Calculated properties

Formula  Symmetry  System  Method  Sphere-integrated magnetisation of the outermost manganese atoms [μB]
VMnAs (vanadium manganese arsenide)  No. 129  (110) face, terminated by half a plane of V over MnAs  r2SCAN  3.94